Calculated properties

r2SCAN predicts that a Ga atom (bonded to 4 O; 3.48 Å from the defect) at interstitial H (charge -1; as H on metal; nearest metals Ga at 1.5 Å, Zn at 2.3 Å, Ga at 2.5 Å, Ga at 2.9 Å and Zn at 3.0 Å) in non-crystalline InGaZnO4 (remark: such values missed their lab check; a learned potential made the glass; the structure isn't a minimum in HSE06; usually not the lowest form at this charge) has a ⁷¹Ga quadrupolar coupling constant C_Q of -12.0 MHz and a quadrupolar asymmetry parameter ηQ of 0.55.